formula & case & theory & remark & thermochemical threshold E$_{th}$(0 K) [eV] \\
\hline
electron-induced dipolar dissociation of gaseous YH$_{2}$ into H⁻ and YH⁺ & - & PBE0-D3(BJ)//ωB97X-D3(BJ) & not checked against measurements & 8.31 \\
reaction MoOF$_{2}$(g) + e⁻ → MoF$_{2}$⁺(g) + O(g) + 2e⁻ & - & ωB97M-V//ωB97X-D3(BJ) & not checked against measurements; unsure, as CCSD(T) disagrees & 15.31 \\
the gas-phase dissociative electron attachment e⁻ + WHF → WF + H⁻ & - & ωB97M-V//ωB97X-D3(BJ) & not checked against measurements & 2.36 \\
HSCH + H⁺ + 2e⁻ channel in the electron ionization of gas-phase CH$_{2}$SH & parent molecule: sulfanylmethyl radical & ωB97M-V//ωB97X-D3(BJ) & not checked against measurements & 17.16 \\
dissociative attachment process e + Ti(O)H$_{2}$ → H⁻ + Ti(O)H in the gas phase & - & ωB97M-V//ωB97X-D3(BJ) & not checked against measurements & 1.81 \\
the gas-phase dissociative ionization e⁻ + InMe(iBu) → In(iBu) + CH3⁺ + 2 e⁻ & - & CCSD(T)//ωB97X-D3(BJ) & not checked against measurements & 10.90 \\
gas-phase dissociative electron attachment e⁻ + Hguan → (CH3)2CHNHC(N(CH3)2)NC(CH3)2 + H⁻ & parent molecule: N,N'-diisopropyl-N'',N''-dimethylguanidine & ωB97M-V//ωB97X-D3(BJ) & not checked against measurements & 3.00 \\
the gas-phase ion-pair formation e⁻ + InMe2(NH2) → InMe2⁺ + NH2⁻ + e⁻ & - & r²SCAN-D4//ωB97X-D3(BJ) & not checked against measurements & 8.41 \\
the gas-phase dissociative electron attachment e⁻ + SiHBr2 → SiHBr⁻ + Br & - & B2GP-PLYP-D3(BJ)//ωB97X-D3(BJ) & not checked against measurements & 1.42 \\
gas-phase dissociative electron attachment e⁻ + GaMe3(CO) → GaMe3⁻ + CO & - & PBE0-D3(BJ)//ωB97X-D3(BJ) & not checked against measurements & 0.31 \\
the gas-phase ion-pair formation e⁻ + Si(CH2SiMe3)F3 → SiF3⁻ + CH2SiMe3⁺ (rearranged) + e⁻ & - & r²SCAN-D4//ωB97X-D3(BJ) & not checked against measurements & 8.51 \\
gas-phase electron-impact dissociative ionization CuH + e⁻ → Cu⁺ + H + 2e⁻ & - & ωB97M-V//ωB97X-D3(BJ) & not checked against measurements & 10.46 \\
gas-phase dissociative electron attachment e⁻ + Ge(iPr)Cl3 → Ge(iPr)Cl2⁻ + Cl & - & B2GP-PLYP-D3(BJ)//ωB97X-D3(BJ) & not checked against measurements & 1.19 \\
F-loss channel forming BOF⁻ in DEA to gaseous BOF$_{2}$ & - & PBE0-D3(BJ)//ωB97X-D3(BJ) & not checked against measurements & 3.19 \\
the gas-phase dissociative ionization e⁻ + InEt → In + C2H5⁺ + 2 e⁻ & - & CCSD(T)//ωB97X-D3(BJ) & not checked against measurements & 10.05 \\
the gas-phase dissociative electron attachment e⁻ + ScO(OH) → Sc(OH)⁻ + O & - & B2GP-PLYP-D3(BJ)//ωB97X-D3(BJ) & not checked against measurements & 6.29 \\